Calculated properties

crystal	system	method	remark	result
glassy InGaZnO4	O atom (bonded to 1 In, 1 Ga and 1 Zn; 3.44 Å from the defect) at an O vacancy (charge 0; the missing O was bonded to 1 Ga and 2 Zn; nearest metals Zn at 1.8 Å, Zn at 2.4 Å, Ga at 3.5 Å, Zn at 3.6 Å and Zn at 3.6 Å)	HSE06 on r2SCAN geometries	such values missed their lab check; a learned potential made the glass; it may ionize in a larger cell; includes a lasting rearrangement of the glass	quadrupole coupling C_Q of ¹⁷O 5.49 MHz
amorphous indium gallium zinc oxide with an atomic ratio of In:Ga:Zn = 10:1:1	O atom (bonded to 3 In and 1 Zn; 3.60 Å from the defect) at an O vacancy (charge 0; the missing O was bonded to 3 In; nearest metals In at 1.7 Å, In at 2.1 Å, In at 2.1 Å, In at 3.1 Å and In at 3.6 Å)	LAK on r2SCAN geometries	such values missed their lab check; a learned potential made the glass	quadrupole coupling C_Q of ¹⁷O 3.45 MHz
bare monoclinic ZrO2(-111)	C atom (in C2H3O2; bonded to 2 O and C) of reacted acetic acid (split into C2H3O2 (on Zr) and H (on O)), coverage 0.75 per nm²	r2SCAN on r2SCAN+rVV10 geometries	other products may be lower; less sure, as electrons probably drifted into a level that the hole pulls down	Bader charge of C (with the core hole, counting its charge) 0.47 e; adsorbate's gain of Bader electrons with the core hole (which overstates the charge transfer) 0.28
N dangling bond (backed by three Ga) with S in place of the N near the interface of Al2SiO5 on GaN(0001)	1.2 Å into the GaN from interface 2, the N face, (000-1), of GaN against Al2SiO5	r²SCAN	one site in one model; shallow levels aren't counted	stable charge with the Fermi level at the VBM of GaN 1 e; stable charge with the Fermi level at the CBM of GaN 0.00 e
interstitial O2 molecule in a-InZnO with In:Zn = 1:2	at a site beside a void where it rests at charge -1 as a superoxide ion, with O bonded to Zn at 2.08 Å, Zn at 2.15 Å, Zn at 2.49 Å, and O bonded to In at 2.22 Å, In at 2.47 Å	HSE06 (relaxed in HSE06)	a learned potential made the glass; not checked against measurements, and a related check on crystals missed; one site in one model; includes a lasting rearrangement of the glass	transition level below conduction band (-1/-2) 0.47 eV
tetragonal (P42/nmc) phase of ZrO2 with cation-site Nb on 6.25% of cation sites and anion-site N on 3.12% of anion sites	stress-free, one quasi-random Zr30Nb2O62N2 cell	HSE06	not checked against measurements	mean optical permittivity 4.87
Si(111) with an on-top H monolayer (one per top Si) plus an additional 2.6 HCl per nm²	recoil ejection of H from the surface, kick along the outward normal to the H atom, which has 1 H-Si bond to the surface and lies 0.70 Å below the highest atom, 1.15 nm² cell at 0 K, one trajectory after a recoil of 3.776 eV	r2SCAN molecular dynamics	-	rise of the H (at 2.12 fs) 0.53 Å; rise of the H (at 4.94 fs) 1.05 Å; rise of the H (at 9.27 fs) 1.57 Å; rise of the H (at 15.63 fs) 2.08 Å
amorphous HfO2 with 6.7 OH per nm²	N atom (bonded to 2 C) of intact adsorbed 1,2,4-triazole, coverage 0.84 per nm²	HSE06 ΔSCF on r2SCAN+rVV10 geometries	not checked against measurements; one small patch, and a learned potential made the glass	core-level N 1s binding-energy shift (relative to N bonded to 2 C in gaseous triazole) -0.78 eV
gas-phase dissociative ionization e⁻ + AlMe(OtBu) → Al(OtBu) + CH3⁺ + 2 e⁻	-	PBE0-D3(BJ)//ωB97X-D3(BJ)	not checked against measurements	thermochemical threshold energy at 0 K 11.45 eV
formation of SiHCl2 and OH from SiH2Cl2 and a free O atom via gas-phase abstraction	-	transition-state theory with Eckart tunneling on CCSD(T)//ωB97X-D3(BJ)	this method's rates of abstraction were about tenfold off measurements	log10 of the rate constant in cm³ molecule⁻¹ s⁻¹ (100 °C, high-pressure limit) -14.2; log10 of the rate constant in cm³ molecule⁻¹ s⁻¹ (200 °C, high-pressure limit) -13.6; log10 of the rate constant in cm³ molecule⁻¹ s⁻¹ (300 °C, high-pressure limit) -13.2; log10 of the rate constant in cm³ molecule⁻¹ s⁻¹ (400 °C, high-pressure limit) -12.9
freestanding Hf0.5Zr0.5O2 membrane with (110) faces and 6 cation layers, derived from the tetragonal P42/nmc polymorph	indexed on a 3.6 × 3.6 × 5.2 Å cell, Hf and Zr in alternate planes, with 1 × (O replaced by NH) on each face per 26 Å² cell	LDA on r2SCAN+rVV10 geometries	not checked against measurements; it may have no barrier to the lower form; sensitive to the arrangement of H; only metastable	magnitude of the difference between its faces' vacuum levels 0.01 eV
Ge(100)-(2×1), with one OH and one H on each dimer, and every OH on the same side of the row	surface O atom (bonded to Ge, and to Si of the adsorbate; level with the adsorbate-free surface's top heavy atom) beside the adsorbed product of the step O-H* + SiMe3(NMe2) → O-SiMe3* + HNMe2, coverage 0.78 per nm²	r2SCAN+rVV10	the product may have lower forms	bond length O-Ge 1.79 Å; bond length O-Si (to the adsorbate) 1.66 Å